Simulation summary

Formula, Symmetry, System, Theory, Remark, Substitution energy [eV]
Ca2MgCu3Sn4 intermetallic, C222, "Hf atom occupying a Ca lattice site (HfCa), 1 out of 6", r2SCAN, -, 2.02
CaPdPtGe2 (calcium palladium platinum germanide), Cmme, "Si atom occupying a Ge lattice site (SiGe) (5-fold site), 1 out of 12", r2SCAN, -, -0.31
TaNi7 intermetallic, P-6m2, "Cu atom occupying a Ni lattice site (CuNi) (site 1 of 3), 1 out of 21", LDA, doubtful: it includes the strain energy of another functional's geometry, 0.01
CaRuBi2O8, P2/m, "N substituting for O (site 1 of 3), 1 in 16", HSE06, doubtful: it includes the strain energy of another functional's geometry, 4.70
Ta3Mo2, R-3m, "V substituting for Ta (next to 7 Mo and 7 Ta), 1 in 21", r2SCAN+D3(BJ)-ATM, -, 0.24
MnPtPd2 intermetallic, P4/mmm, "Co atom occupying a Mn lattice site (CoMn), 1 out of 8", PET-OMat-S (machine-learned potential), -, 1.23
Sn2GeSi2, P-1, "As substituting for Ge, 1 in 6", r2SCAN, -, 0.38
Zr3S2Te4, P3m1, "Hf substituting for Zr (site 2 of 3), 1 in 12", HSE06+D3(BJ), -, 0.20